DFT results

Task: estimate the MACE-MPA-0 (machine-learned potential) result for EuAu2Sn (Fm-3m) (-1.2% biaxial strain in the (110) plane).
Answer: strain energy per atom 1.616 meV atom⁻¹ and direction-averaged in-plane stress σ_ip (positive for tension) -0.979 GPa